Simulation summary

Q: What does DFT-r2SCAN give for a neutral Ge vacancy (site 3 of 3) in La2Pd4Ge3As in P4mm (30-atom cell, from the pure elements)?
A: The defect formation energy is 1.99 eV.

Q: What does DFT-r2SCAN give for the (100) surface plane of AgLiO4S in No. 82 (slab thickness = 7.6 Å)?
A: The calculated smallest direct gap is 3.348 eV.

Q: What does r2SCAN+SOC give for B_{i}⁰ in CaTl3 in No. 221 (32-atom supercell, Ca-rich conditions) (remark: doubtful: it includes the strain energy of another functional's geometry)?
A: The defect formation energy is 2.40 eV.

Task: estimate the DFT-r2SCAN result for C3Sc4 in No. 220.
Answer: calculated band gap 0.58 eV

Q: What does rev-vdW-DF2 give for the (110) surface plane of Ir2ZnZr in No. 225 (slab thickness = 6.6 Å) (remark: doubtful: it includes the strain energy of another functional's geometry)?
A: The surface energy is 2.24 J/m2.

Q: What does DFT-PBEsol give for a neutral Mo vacancy in MoSi3C4 in Pmm2 (32-atom cell, from the pure elements)?
A: The defect formation energy is 2.59 eV.

Task: estimate the r2SCAN+D3(BJ) result for Cl_{Te} in PtTe in No. 166 (sublattice concentration 1/14).
Answer: substitution energy 0.27 eV

Task: estimate the rVV10 result for As_{Se} (site 2 of 3) in Hf4S3Se3Te2 in No. 8 (sublattice concentration 1/6).
Answer: density of states within about 0.4 eV of the Fermi level 0.213 states/eV per atom